Calculated properties

A Ge dopant on a Te site in Bi3 Sb1 Te6 (No. 166) (ordered alloy, 6c site with 3 Bi nearest neighbors at an average distance of 3.07 Å) was studied in r2SCAN+rVV10, where its nearest-neighbor Ge-Te distance (charge state +4) equals 2.77 Å and its displacement of Ge from the lattice site in charge state +4 equals 1.46 Å.
Within r²SCAN, interstitial O at the core of the 90° Shockley partial dislocation with Ga core atoms in Ga1 Sb1 (No. 216) (Burgers vector 1/6⟨112⟩, line along ⟨110⟩, glide plane (111), core structure: glide set, with the double-period reconstruction, one defect per 17.3 Å of line) is found to have a distance between O and its closest neighboring atom at the core, charge 0 of 1.78 Å, a Löwdin Q(O), core site, charge state 0 of -0.76 e, a separation between the most favourable binding site and the centre of the dislocation core in charge state 0 of 1.8 Å and a percentage excess in Voronoi volume, in the pristine core, at its preferred site in charge state 0 of -0.5 %.
Within r2SCAN+rVV10, the etch step (*CH2)SiF3 + HF(g) + H2O(g) → *CH3 + H2O(g) + SiF4(g) (HF breaking the last Si-C back bond, with H2O as the proton's relay) on (101) surface of α-cristobalite SiO2 with a single-silanol density of 4.9 nm⁻² (periodic slab with a lateral area of 1.63 nm²) is found to have a zero-point energy correction to the barrier relative to the adsorbed reactant of -0.07 eV, a ZPE(TS) − ZPE(separated reactants) of 0.11 eV, a zero-point energy correction to the co-adsorption energy of the two reactant molecules of 0.18 eV and a ΔE_ZPE (separated reactants → separated products) of 0.07 eV.
A Mg dopant on a Ga site complexed with a Li dopant on a Ga site in alpha-GaN (lowest-energy structure taken separately for each charge) was studied in HSE (remark: not checked against measurements), where its change in defect formation energy at -1.5% volumetric strain under hydrostatic deformation, charge state -1, Fermi level at the VBM equals 113 meV, its change in defect formation energy at +1.5% volumetric strain under hydrostatic deformation, charge state -1, Fermi level at the VBM equals -125 meV, its formation energy at -2% (001) biaxial strain relative to the unstrained crystal, charge state -1, Fermi level at the valence band maximum equals 196 meV, its formation energy at +2% (001) biaxial strain relative to the unstrained crystal, charge state -1, Fermi level at the valence band maximum equals -450 meV, its strain-induced shift in formation energy for the lowest-energy defect orientation, uniaxial stress along [100], -1% strain, q = -1, EF = E_VBM equals -12 meV and its strain-induced shift in formation energy for the lowest-energy defect orientation, uniaxial stress along [100], +1% strain, q = -1, EF = E_VBM equals -104 meV.
atomic I adsorbed on Ni/Si-terminated NiSi(111) precovered with 6.9 Cl per nm² (1.16 nm² cell) was studied in rev-vdW-DF2, where its closest I(ads)–Si(surf) contact equals 2.62 Å and its closest I(ads)–Ni(surf) contact equals 2.63 Å.
Within rev-vdW-DF2, an ordered monolayer of the phosphonic acid C11H23O3P (R-PO(OH)2 → RPO3H* + H*, R = undec-10-enyl, H* on a surface anion) on bare TiO2(110) in the rutile structure (5.23 molecules/nm², 2 per cell) (remark: sensitive to the slab's thickness; not every molecule is bonded to the surface; protons moved, so the layer isn't quite the equation's product) is found to have a tail gauche bond count of 0 per cell, a mean number of adsorbate–substrate bonds of 1 per molecule and an average distance from the adsorbate's O to the surface Ti atoms it is bonded to of 2.08 Å.
the gas-phase reaction SiClF(CH3)2 + HF → SiClF2CH3 + CH4 was studied in ωB97M-V//ωB97X-D3(BJ), where its heat of reaction ΔH at 298 K equals -143.3 kJ mol⁻¹, its reaction Gibbs energy ΔrG at 100 °C and 1 bar equals -141.3 kJ mol⁻¹, its reaction Gibbs energy ΔrG at 200 °C and 1 bar equals -140.4 kJ mol⁻¹, its reaction Gibbs energy ΔrG at 300 °C and 1 bar equals -139.3 kJ mol⁻¹ and its reaction Gibbs energy ΔrG at 400 °C and 1 bar equals -138.1 kJ mol⁻¹.
Within ωB97M-V//ωB97X-D3(BJ), the gas-phase reaction Si(CH3)3(NH2) + NH3 → Si(CH3)2(NH2)2 + CH4 (remark: this method missed its lab check on activation energies) is found to have an enthalpy of activation at 298 K (singlet pathway, from separated reactants) of 190.6 kJ mol⁻¹.
A S dopant on an O site complexed with a Fe dopant on a Ga site in beta-Ga2O3 (charge 0, spin 5/2, on the O site with 3 Ga at a mean 1.91 Å and the Ga site with 6 O at a mean 2.00 Å, about C1 symmetry, nucleus: S with 2 Ga at 2.18 to 2.28 Å and 1 Fe at 2.31 Å, part of the defect, 2.31 Å from the atom with the most spin) was studied in HSE, where its ³³S nuclear quadrupole coupling constant equals -7.99 MHz, its asymmetry parameter of the electric-field-gradient (EFG) tensor equals 0.79, its net spin within the atom's Voronoi cell equals 0.136 electrons, its s-orbital spin population in the atom's PAW sphere equals 0.008 electrons and its p contribution to the site's PAW-sphere spin magnetisation equals 0.087 electrons.
A Cl atom (bonded to Ga, and to Si of the surface; one of 2 alike) of intact adsorbed GaCl3 on clean CoSi2(111) with the surface stacking sequence Si/Co/Si (at a coverage of 0.91/nm²) was studied in r2SCAN+rVV10 (remark: partly dissociated, with a bond stretched by over 18%; at best metastable, as a reacted form is lower), where its d_Cl-Ga equals 2.51 Å, its Cl–Si(surf) bond length equals 2.23 Å and its vertical position with respect to the top non-H surface atom prior to adsorption equals 2.2 Å.
Within one-shot HSE06 on r2SCAN+rVV10 orbitals and geometries, an unsupported (001) nanosheet comprising 6 cationic layers of m-ZrO2 (P21/c) (2×1 cell, bare, 2 Sc on Zr sites and 1 O vacancy per 54 Å² cell, dopants in the middle layers) (remark: not checked against measurements; the doped film is only metastable; includes a rearrangement of a face) is found to have a Sc incorporation energy from bixbyite Sc2O3 with monoclinic ZrO2 formed of 0.665 eV per Sc.
Within harmonic transition-state theory on RPBE//rev-vdW-DF2, the reaction Mo((CH3)3CN)2(N(CH3)2)* → Mo((CH3)3CN)(N(CH3)2)* + (CH3)3CN* on Si-terminated Mo5Si3(110) is found to have a log10(kf/s⁻¹) at 200 °C of 9.4, a log10(kf/s⁻¹) at 300 °C of 10.1 and a log10(kf/s⁻¹) at 400 °C of 10.5.
An O atom (neighbours Ga at 1.82 Å (which has 4 O), Zn at 1.90 Å (4 O), In at 2.18 Å (5 O); 3.05 Å from the defect) at an O vacancy (charge 0; the missing O was bonded to 2 Ga and 1 Zn; nearest metals Ga at 1.7 Å, Ga at 1.7 Å, Zn at 2.8 Å, Ga at 3.2 Å and Ga at 3.3 Å) in amorphous InGaZnO_x (In/Ga/Zn molar ratio 1/3/2) was studied in r²SCAN (remark: such values missed their lab check; a learned potential made the glass), where its ¹⁷O C_Q equals 5.05 MHz and its EFG tensor asymmetry equals 0.65.
Within r²SCAN, an O atom (bonded to 2 In and 1 Ga; 2.58 Å from the defect) at an O vacancy (charge +2; the missing O was bonded to 2 In and 1 Ga; nearest metals In at 2.1 Å, Ga at 2.2 Å, In at 2.5 Å, In at 2.9 Å and In at 3.1 Å) in non-crystalline In-Ga oxide of metal composition In:Ga = 1:2 (remark: such values missed their lab check; a learned potential made the glass; includes a lasting rearrangement of the glass) is found to have a ¹⁷O C_Q of 4.66 MHz and an EFG tensor asymmetry of 0.48.
Within binary-encounter-Bethe (BEB) theory on G0W0 levels//ωB97X-D3(BJ), gaseous SiH3 (name: silyl radical) (remark: not checked against measurements) is found to have an electron impact energy at maximum σ_ion of 56 eV.
In on Si's site near the interface of amorphous SiO2 on amorphous InGaZnO4 (2.1 Å into the amorphous SiO2 from interface 1, at a site bonded to 4 O, Fermi level at the VBM of amorphous InGaZnO4, against tetragonal In and Si) was studied in r²SCAN (remark: one site in one model; includes a wider rearrangement of the stack; not checked against measurements), where its E^f (q = -1) equals 7.62 eV.
gaseous Te(NH2)(NHtBu) (name: amido(tert-butylamido)tellurium) was studied in r2SCAN-D4//ωB97X-D3(BJ) (remark: not checked against measurements; the ion is at best metastable), where its ionization energy (adiabatic) equals 7.00 eV.
Within CCSD(T)//ωB97X-D3(BJ), the gas-phase protolysis GaClF2 + HCl → GaCl2F + HF is found to have a heat of reaction ΔH at 298 K of -31.5 kJ mol⁻¹.
Within rev-vdW-DF2, the reaction Hf(CH3O)(MeCp)2* → Hf(MeCp)2* + CH3O* on Si-terminated HfSi(210) (axes b < c < a) (remark: this method puts whole depositions too far uphill) is found to have a ΔE of reaction with adsorbates at infinite separation of 0.83 eV.
Within RPBE//rev-vdW-DF2, the reaction Zn(C2H5)(acac)* → Zn(acac)* + C2H5* on Co(0001) (acac: acetylacetonate) (remark: a bond is so stretched that an adsorbate may be little more than its pieces; the reactant is unbound in this method, so this means little; the top lies below the separated reactants or products) is found to have an activation energy from the adsorbed reactant of -0.02 eV.
Within ωB97M-V//r2SCAN+rVV10, the ligand transfer F* + AlCl(CH3)2 → CH3* + AlFCl(CH3), which hands CH3 to a top Al atom (originally bonded to 6 F; already with 2 CH3 in place of as many F) on 6-coordinate surface site on α-AlF3(01-12) (lateral cell area of 1.92 nm²) (remark: not checked against measurements) is found to have an adsorption energy before reaction (negative if bound) of -2.06 eV.
a free-standing (110) film of 4 cation layers cut from rutile (P42/mnm) SnO2 (2×1 cell, with 2 HF taken up on each face per 43 Å² cell) was studied in LDA on r2SCAN+rVV10 geometries (remark: not checked against measurements; sensitive to the arrangement of H), where its absolute vacuum-level difference between the two surfaces equals 0.00 eV.
Within LAK on r2SCAN geometries, a Zn atom (bonded to 4 O; 3.52 Å from the defect) at an O vacancy holding one H (charge +1; as H on metal; the missing O was bonded to 4 Zn; nearest metals Zn at 1.8 Å, Zn at 1.8 Å, Zn at 2.0 Å, Zn at 2.4 Å and Zn at 3.1 Å) in non-crystalline In-Zn oxide of metal composition In:Zn = 1:2 (remark: such values missed their lab check; a learned potential made the glass) is found to have a C_Q (e²qQ/h) of ⁶⁷Zn of 32.9 MHz.
Within r2SCAN with semicore states, the 12 Zn atoms in amorphous InGaZnO_x (In/Ga/Zn molar ratio 4/1/1) (undefected host, quenched structure no. 7) (remark: such values missed their lab check; a learned potential made the glass) is found to have an avg. ⁶⁷Zn QCC magnitude (C_Q, all sites) of 22.7 MHz, an average absolute nuclear quadrupole coupling constant (C_Q) of ⁶⁷Zn for the 8 sites with 4-fold oxygen coordination of 21.9 MHz and an average absolute nuclear quadrupole coupling constant (C_Q) of ⁶⁷Zn for the 3 sites with 5-fold oxygen coordination of 16.2 MHz.